First-principles data

At the revTPSS level, SnGeO2 in P4mm (remark: doubtful: it includes the strain energy of another functional's geometry) shows an enthalpy of mixing ΔH_mix from the P4/nmm end members SnO and GeO of 15.17 meV atom⁻¹.